With r2SCAN, we obtain for rhombohedral HZO (R-3m) (at 6 GPa) a lowest zone-center optical phonon frequency (negative if imaginary) of 115.3 cm^-1.
With vdW-DF2, we obtain for rhombohedral tantalum diselenide (R-3m) (using the TaS2 cell parameters) a lowest zone-center optical phonon frequency (negative if imaginary) of 132.8 cm^-1.
Calculations on trigonal Si2GeSn (P3m1) with GFN1-xTB (tight binding) yield a lowest zone-center optical phonon frequency (negative if imaginary) of 34.33 cm^-1.
With PBEsol, we obtain for cubic Ba2ZrPbO6 (Fm-3m) (biaxially strained by +1% in the (111) plane) a lowest zone-center optical phonon frequency (negative if imaginary) of -103.4 cm^-1, a one-third of the trace of the high-frequency dielectric tensor of 5.238, a directionally averaged long-wavelength refractive index of 2.289 and a signed birefringence (nε − nω) of -0.014.
Calculations on monoclinic BaMgTe4 (P2_1/c) with PBEsol (remark: doubtful) yield a lowest zone-center optical phonon frequency (negative if imaginary) of -97.77 cm^-1.
Calculations on tetragonal Ca3F2Br4 (I4/mmm) with PET-MAD-S 1.6 (machine-learned potential) yield a lowest zone-center optical phonon frequency (negative if imaginary) of -27.57 cm^-1.
Calculations on tetragonal KNbO2S (P4mm) with PBE yield a lowest zone-center optical phonon frequency (negative if imaginary) of 58.24 cm^-1, a one-third of the trace of the high-frequency dielectric tensor of 4.675 and a directionally averaged long-wavelength refractive index of 2.162.
Calculations on trigonal PbAs2O6 (P-31m) (using the HgAs2O6 cell parameters) with PET-OMat-S (machine-learned potential) yield a lowest zone-center optical phonon frequency (negative if imaginary) of 104.9 cm^-1.
With MACE-MPA-0 (machine-learned potential), we obtain for a 2D slab of Al2SeS (isotropic in-plane strain of +2%) a lowest zone-center optical phonon frequency (negative if imaginary) of 71.00 cm^-1.
With PET-OMat-S (machine-learned potential), we obtain for tetragonal Mn2RhGa (P4/mmm) a lowest zone-center optical phonon frequency (negative if imaginary) of 145.2 cm^-1.
Calculations on tetragonal GeSc2Te4 (I-4m2) with LDA yield a lowest zone-center optical phonon frequency (negative if imaginary) of -29.36 cm^-1.
With MACE-MPA-0 (machine-learned potential), we obtain for orthorhombic LaPdGa2 (Cmmm) a lowest zone-center optical phonon frequency (negative if imaginary) of 53.10 cm^-1.
Calculations on trigonal InGaPSb (P3m1) with PET-MAD-S 1.6 (machine-learned potential) yield a lowest zone-center optical phonon frequency (negative if imaginary) of 52.76 cm^-1.
Calculations on trigonal GaAlCO (P3m1) (uniaxial [0001] strain of +3.6%) with revPBE yield a lowest zone-center optical phonon frequency (negative if imaginary) of 141.8 cm^-1.
With PET-MAD-S 1.6 (machine-learned potential), we obtain for trigonal Zn2SSe (P3m1) a lowest zone-center optical phonon frequency (negative if imaginary) of 62.24 cm^-1.
Calculations on CuAu-ordered GaAlN2 (P-4m2) (+1% biaxial strain in the (001) plane) with PBE yield a lowest zone-center optical phonon frequency (negative if imaginary) of 252.6 cm^-1.
With MACE-MPA-0+D3(BJ) (machine-learned potential), we obtain for rhombohedral AlIn2GaO6 (R3) a lowest zone-center optical phonon frequency (negative if imaginary) of 134.7 cm^-1.
Calculations on tetragonal Ba3Zr2NbO9 (P4/mmm) with SevenNet-0 (machine-learned potential) yield a lowest zone-center optical phonon frequency (negative if imaginary) of 60.53 cm^-1.
With SevenNet-l3i5+D3(BJ) (machine-learned potential), we obtain for a 2D slab of BiSbI6 (isotropic in-plane strain of +1.6%) a lowest zone-center optical phonon frequency (negative if imaginary) of 28.77 cm^-1.
Calculations on cubic PbHfO3 (Pm-3m) with PBE (remark: doubtful) yield a lowest zone-center optical phonon frequency (negative if imaginary) of -110.1 cm^-1.
With PBE, we obtain for rhombohedral aluminium sulfide (R-3c) a lowest zone-center optical phonon frequency (negative if imaginary) of 164.2 cm^-1.
Calculations on monoclinic Na2CoHfO4 (C2/m) with PET-OMat-S (machine-learned potential) yield a lowest zone-center optical phonon frequency (negative if imaginary) of 114.7 cm^-1.
Calculations on tetragonal diplatinum silicide (I4/mmm) (biaxially strained by -1% in the (001) plane) with PBEsol yield a lowest zone-center optical phonon frequency (negative if imaginary) of 131.7 cm^-1.
Calculations on TiMoRu2 (P4/mmm) with PBEsol yield a lowest zone-center optical phonon frequency (negative if imaginary) of 133.7 cm^-1.
Calculations on monoclinic CaCdSi2O6 (C2/c) with r2SCAN yield a lowest zone-center optical phonon frequency (negative if imaginary) of 77.22 cm^-1, a one-third of the trace of the high-frequency dielectric tensor of 3.036 and a directionally averaged long-wavelength refractive index of 1.742.
Calculations on 2H delafossite copper indium oxide (biaxially strained by +1.6% in the (11-20) plane) with PET-MAD-S 1.6+D3(BJ) (machine-learned potential) yield a lowest zone-center optical phonon frequency (negative if imaginary) of 39.27 cm^-1.
With PBEsol, we obtain for TaNbC2 (P4/mmm) a lowest zone-center optical phonon frequency (negative if imaginary) of 181.3 cm^-1.
Calculations on chalcopyrite ZnGeP2 (I-42d) (+1.5% uniaxial strain along [001], other dimensions held) with PBEsol yield a lowest zone-center optical phonon frequency (negative if imaginary) of 93.60 cm^-1, a one-third of the trace of the high-frequency dielectric tensor of 12.39 and a directionally averaged long-wavelength refractive index of 3.520. In the lab, unstrained ZnGeP2 (chalcopyrite, I-42d) shows an electronic permittivity of 10.07 and a refractive index of 3.09.
With GFN1-xTB (tight binding), we obtain for orthorhombic W2MoVS8 (Pmm2) a lowest zone-center optical phonon frequency (negative if imaginary) of 19.99 cm^-1.
With PET-OMat-S (machine-learned potential), we obtain for monoclinic Al6N5Sb (Cm) a lowest zone-center optical phonon frequency (negative if imaginary) of 81.07 cm^-1.
Calculations on tetragonal KLaSn2O6 (P4/mmm) with PBEsol yield a lowest zone-center optical phonon frequency (negative if imaginary) of 34.52 cm^-1.
With PET-OMat-S (machine-learned potential), we obtain for trigonal ZrW5N6 (P-31m) a lowest zone-center optical phonon frequency (negative if imaginary) of 112.7 cm^-1.